Zn-site Si in zinc selenide (ZnSe) (q = +2) was studied in HSE06, where its Si-Se bond length (4 nearest Se atoms) equals 2.32 angstrom and its Si–Se bond-stretching force constant (4 nearest Se neighbours) equals 7.1 eV/Å².